[r2SCAN+rVV10] hydroxylated monoclinic ZrO2(-111), with 4.5 bridging OH per nm², surface Zr atom (bonded to 6 O and H; 1.3 Å below the adsorbate-free surface's top heavy atom) beside the adsorbed product of the step O-H* + SiH2Cl2 → O-SiH2Cl* + HCl, coverage 0.75 per nm² (remark: the product may have lower forms): distance from Zr to its nearest bonded O neighbour = 2.03 Å, Zr-O bond length (max) = 2.27 Å, Zr–H bond length = 2.04 Å